Simulation summary

shorted FeCAP made of (111)-oriented Pca21 Hf₀.₅Zr₀.₅O₂ and Ru(0001) electrodes, 6 cation planes thick, ordered alloy, hcp Ru strained to fit the film, abrupt single-domain model, polarization counted from cubic fluorite, with 1/2 O removed and 1/2 N added for each outermost cation at its top interface; TASK on r2SCAN+rVV10 geometries (remark: not checked against measurements; such voltages were far off in lab checks, mostly with the wrong sign); built-in voltage (ΦBn,top − ΦBn,bottom)/q at D = 0: -0.29 V
shorted FeCAP made of (001)-oriented Pca21 Hf₀.₅Zr₀.₅O₂ and W(110) electrodes, 8 cation planes thick, ordered alloy, bcc W strained to fit the film, abrupt single-domain model, polarization counted from cubic fluorite, with 1/2 O removed for each outermost cation at its top interface; TASK on r2SCAN+rVV10 geometries (remark: not checked against measurements; such voltages were far off in lab checks, mostly with the wrong sign); built-in voltage (ΦBn,top − ΦBn,bottom)/q at D = 0: -0.44 V